Computed values

[HSE06] Hf3MoSe6 [R-3]: largest spin moment on one atom = 1.695 μB
[r²SCAN+SOC] delafossite copper(I) ferrite: largest spin moment on one atom = 4.100 μB, largest orbital moment on one atom, in size = 0.021 μB [experiment: ordered moment = 4.4 μB (delafosite, for Fe)]
[LDA] Rh5Co [P2/m], moments aligned in the same direction: largest spin moment on one atom = 1.609 μB
[HSE06] Mg5Ni3O8 [R-3m], moments aligned in the same direction: largest spin moment on one atom = 1.698 μB
[HSE06] SrCoGaO6 [P-31m]: largest spin moment on one atom = 0.604 μB
[r2SCAN] NaCuMnSe2 [Cm], -0.8% (001) biaxial strain: largest spin moment on one atom = 4.239 μB, energy relative to the unstrained cell = 0.894 meV/atom, mean in-plane stress, positive in tension = -0.824 GPa
[WC] Rb2MnF6 (dirubidium hexafluoromanganate) [P63mc], moments aligned ferromagnetically: largest spin moment on one atom = 2.677 μB
[rVV10] C6H18Cr2N12 [R-3], uniaxial strain ε = +0.8% along [1-100]: largest spin moment on one atom = 2.664 μB, energy relative to the unstrained cell = 0.042 meV/atom, uniaxial stress, positive in tension = 0.161 GPa